{"compound": "Ru(0001) with a terrace I coverage of 4.0 nm⁻²", "system": "etch step *RuI + *I → RuI2(g) (the Ru is an adatom, and takes I from the terrace), in-plane supercell area: 1.01 nm2", "method": "r2SCAN+rVV10", "Ru-I separation at the saddle point (bond formed in the reaction) [Å]": 3.09, "Ru–I separation at the saddle point (shortest of 3 bonds broken in the reaction) [Å]": 2.71, "Ru–I separation at the saddle point (longest of 3 bonds broken in the reaction) [Å]": 3.49, "ω_imag at the TS, lower bound on its absolute value [cm-1]": 41}